crystal & system & theory & remark & result \\
\hline
amorphous SiO2 with 4.1 OH per nm² & reaction O-H* + HfCp2Me2 → O-Hf(C5H5)Me2* + CpH (HfCp2Me2 = bis(cyclopentadienyl)dimethylhafnium), 1.45 nm² cell, gas at 10 Pa & transition-state theory on ωB97M-V//r²SCAN+rVV10 & r2SCAN+rVV10 missed its lab check on sticking probabilities; one patch of a glass that a learned potential made; the saddle may be that of another motion; the slab has a lower form; with estimated vibrations & log10 of the net rate per site in s⁻¹, ignoring competing reactions (150 °C) -8.3; log10 of the net rate per site in s⁻¹, ignoring competing reactions (250 °C) -6.8; log10 of the net rate per site in s⁻¹, ignoring competing reactions (350 °C) -6.0; log10 of the net rate per site in s⁻¹, ignoring competing reactions (450 °C) -5.4 \\
pristine Ru(0001) & reaction Ru(EtCp)(dmpd) → C14H19Ru* + H* (by C-H scission; Ru(EtCp)(dmpd) = (2,4-dimethylpentadienyl)(ethylcyclopentadienyl)ruthenium) at a full inhibitor layer of trimethoxy(propyl)silane (bound by Si(nPr)(OMe)3 → SiC6H15O3* + ½ H2; 1.9 per nm²), less one molecule per cell,, A = 1.57 nm², P = 10 Pa & transition-state theory on rev-vdW-DF2//r²SCAN+rVV10 & not checked against measurements; assumes that the H is carried off; with estimated vibrations & log10 of the net rate per site in s⁻¹, ignoring competing reactions (150 °C) 4.2; log10 of the net rate per site in s⁻¹, ignoring competing reactions (250 °C) 4.1; log10 of the net rate per site in s⁻¹, ignoring competing reactions (350 °C) 4.1 \\
β-Si3N4(0001) with 6.0 OH and 6.0 NH per nm² & reaction O-H* + Hf(MeCp)2Me2 → O-Hf(MeCp)2Me* + CH4 (Hf(MeCp)2Me2 = dimethylbis(methylcyclopentadienyl)hafnium), 1.50 nm² cell, gas at 10 Pa & transition-state theory on r²SCAN+rVV10 & this method missed its lab check on sticking probabilities; the slab has a lower form & log10 of the net rate per site in s⁻¹, ignoring competing reactions (150 °C) 1.5; log10 of the net rate per site in s⁻¹, ignoring competing reactions (250 °C) 0.9; log10 of the net rate per site in s⁻¹, ignoring competing reactions (350 °C) 0.5; log10 of the net rate per site in s⁻¹, ignoring competing reactions (450 °C) 0.2 \\